Q: What does DFT-HSE06 give for FeCoC (P21212) (2 + 2 superlattice) (remark: doubtful: the cell isn't fully relaxed)?
A: The enthalpy of formation is 0.4 eV atom⁻¹.

Q: What does HISS give for ordered Ta$_{0.5}$Nb$_{0.5}$S$_{2}$ (R3m, #160) (1 + 1 superlattice)?
A: The calculated bandgap is 0.0 eV.

Task: estimate the rMS-RPBEl result for Pb1 Pd1 Se1 (Pca2$_{1}$, #29).
Answer: average DOS within approximately ±0.4 eV of the Fermi level 0.314 states/eV per atom

Q: What does B1WC give for ordered Sc$_{0.5}$In$_{0.5}$N (Cmmm, #65) (1 + 1 superlattice)?
A: The calculated bandgap is 2.5 eV.

Q: What does DFT (LDA) give for MnNiSe2 (P-4m2)?
A: The volume per atom is 17 Å^3/atom.

Q: What does DFT (LDA) give for Cd2 Hg2 Se1 Te3 (P3m1, #156) (4 + 4 superlattice)?
A: The calculated bandgap is 0.0 eV.

Task: estimate the DFT-r2SCAN result for Zr4SeS (C2/m).
Answer: unit-cell parameter a 24.96 angstrom, b-axis lattice constant 3.481 angstrom, lattice parameter c 6.033 angstrom, D$_{calc}$ 6.213 g cm⁻³, average distance from each atom to its closest neighbor 2.695 angstrom and cell angle beta (conventional cell) 103.9 °

Task: estimate the PET-OMAD-S (machine-learned potential) result for NbPd4 (I4/m).
Answer: single-crystal elastic constant C44 100.8 GPa, polycrystalline Poisson's ratio ν (Hill average) 0.338, longitudinal sound velocity v$_{l}$ (polycrystalline) 5.115 km/s, transverse elastic wave velocity in the polycrystal 2.530 km/s and Debye temperature from elastic wave velocities 343.4 K